{"compound": "β-zirconium nitride iodide", "system": "-1.5% biaxial strain in the (0001) plane", "method": "rev-vdW-DF2", "electron effective mass [electron masses]": 0.86}
{"compound": "Sr2HfSnO6", "space_group": "C2/m, #12", "method": "DFT-PBE", "electron effective mass [electron masses]": 0.40}